Simulation summary

With HSE06, we obtain for Fe₇Co₂Al₃ (C2/m) (remark: doubtful: it includes the strain energy of another functional's geometry) an energy per atom referenced to the Immm-ordered phase with 67% unlike pairs of -46.39 meV/atom.